{"compound": "orthorhombic ordered InP0.25Sb0.25As0.5", "space_group": "Pmm2, orthorhombic", "method": "GGA-PBE", "mixing enthalpy with respect to Pmm2 In4PSb3 and Pmm2 In4PAs3 [meV per atom]": 5.845}